{"formula": "Hg2PbO4", "sg": "C2/m", "xc": "r²SCAN", "mean Bader charge (Pb) [e]": 2.12, "mean Bader charge (Hg) [e]": 0.98, "mean Bader charge (O) [e]": -1.02}
{"formula": "PtY2S", "sg": "Cmcm", "xc": "r²SCAN", "elastic constant (C11) [GPa]": 153, "elastic constant (C12) [GPa]": 43.7, "elastic constant (C13) [GPa]": 95.1, "elastic constant (C22) [GPa]": 182, "elastic constant (C23) [GPa]": 65.7, "elastic constant (C33) [GPa]": 147}
{"formula": "IrN2", "sg": "P21/c", "xc": "GW (G0W0 from r²SCAN)", "theoretical band gap [eV]": 0.9}
{"formula": "Bi3OSe3", "sg": "P63/m", "xc": "r²SCAN+rVV10", "theoretical band gap [eV]": 0.0}